DFT results

Crystal & Space group & Case & Functional & Result \\
\hline
NiFe$_{7}$ & #229 & +3% uniaxial strain along [110], other dimensions held & PBE & mean distance to the closest neighbouring atom 2.467 Å; minimum distance from Fe to its nearest neighbors 2.467 Å; distance from iron to the furthest atom in its first coordination sphere 2.516 Å \\
ZnCdAsI & #156 & - & HSE06 & calculated minimum direct band gap 0.990 eV \\
Ag$_{4}$Se$_{3}$ & #166 & - & PET-OMat-S (machine-learned potential) & E$_{f}$ 0.00 eV atom⁻¹ \\
HfPN3 & Amm2 & - & GW (G₀W₀@PBEsol) & calculated minimum direct band gap 2.019 eV \\